Computed values

Within GGA-PBEsol, boron atoms inserted at random interstitial positions in copper dialuminide [I4/mcm, no. 140] (6.2 per 100 lattice sites) (remark: the interstitials may not be on their most stable site) is found to have a shortest B–B distance of 3.37 Å, a minimum B–Cu nearest-neighbor distance of 2.08 Å, a minimum B–Al nearest-neighbor distance of 2.04 Å, a shortest Cu–Cu distance of 2.34 Å, a minimum Cu–Al nearest-neighbor distance of 2.38 Å and a shortest Al–Al distance of 2.52 Å.